- monoclinic Fe2RuCo3Ni6 (Cm, no. 8): MACE-MPA-0 (machine-learned potential) formation enthalpy 0.0 eV/atom
- triclinic PdPt3Se4S4 (P-1, no. 2): LDA formation enthalpy -0.3 eV/atom
- monoclinic Ta3MoS8 (Cm, no. 8): LDA (remark: doubtful: it includes the strain energy of another functional's geometry) formation enthalpy -1.2 eV/atom
- orthorhombic Ni2CuSn (Ama2, no. 40): PBEsol formation enthalpy -0.2 eV/atom